c-BN, O_{i} defect, charge state +1, 1 unpaired electron / r²SCAN / distance from O to N (the nearest N): 1.29 Å / stretching force constant between O and N (the nearest N): 52.1 eV/Å² / distance from O to B (the 2 nearest B): 1.49 Å / stretching force constant between O and B (the 2 nearest B): 9.2 eV/Å²